First-principles data

Compound	Symmetry	System	Method	Remark	Result
Ti4MoC4N	R-3m	neutral interstitial hydrogen (H_i), 40-site supercell, all Δμ = 0 relative to the elemental phases	OFR2	doubtful: it includes the strain energy of another functional's geometry	formation energy E_f 1.27 eV
SrCaSn2O6	Pmn21	fluorine dopant on an oxygen site (F_O) (site 4 of 4), 1/24 substitution	r2SCAN meta-GGA	-	unit-cell parameter a 8.013 Å; unit cell dimension b 5.775 Å; cell parameter along the c axis 5.657 Å; average bond length at the dopant site (2 nearest neighbors) 2.215 Å; ΔV_atom/V_atom 1.931 %